With r²SCAN+rVV10, we obtain for a loss peak (mostly the O-H stretch of weakly hydrogen-bonded OH bonded to Si) in the infrared difference spectrum (after less before, reacting groups only, field normal to the surface, 20 cm-1 line width) of the step O-HfBr3* + H2S → O-HfBr2(SH)* + HBr (earlier: HfBr4 binds at O-H and loses Br as HBr) on Q³ α-cristobalite SiO₂(101) surface (4.9 SiOH nm⁻²) (1.6 nm² cell) (remark: not checked against measurements; the product may have lower forms) a magnitude of the negative IR difference peak per cell, as the intensity of one line of equal height of 120 km/mol.
With r²SCAN+rVV10, we obtain for a loss peak (mostly the scissor of NH2 bonded to Si) in the infrared difference spectrum (after less before, reacting groups only, field normal to the surface, 20 cm-1 line width) of the step N-H* + SiMe3(NMe2) → N-SiMe3* + HNMe2 on (101̄0) face of beta-Si₃N₄ carrying 4.5 NH₂ sites and 4.5 NH sites per nm² (1.3 nm² cell) (remark: not checked against measurements; the product may have lower forms) a magnitude of the negative IR difference peak per cell, as the intensity of one line of equal height of 38 km/mol.